Computed values

Formula & Space group & Method & Volume [Å³/atom] \\
\hline
BaRuO4 & Pna21 & r2SCAN & 16.7 \\